At the LDA level, Ni4In5 [I4/mmm] shows a calculated band gap of 0.00 eV.
According to r2SCAN, rhombohedral Cl6 Rb1 Ta1 [R-3m, No. 166] has a formation energy of -1.80 eV per atom. In experiments on Cl6 Rb1 Ta1 (phase not stated), the formation enthalpy is -1363.9 kJ/mol (single crystal, 298 K).
At the LAK level, orthorhombic Cu1 Se3 Th1 Tl1 [Cmcm, No. 63] shows a calculated band gap of 2.19 eV.
According to PBEsol, orthorhombic Ag7 Mg1 [Fmmm, No. 69] has a density of states within about 0.2 eV of the Fermi level of 0.276 states/eV per atom, a shear modulus (Hill average) of 33.33 GPa, a Young's modulus (Hill average) of 90.65 GPa, a Poisson's ratio (Hill average) of 0.360, a longitudinal speed of sound in a polycrystal of 3.975 km/s and a transverse speed of sound in a polycrystal of 1.860 km/s.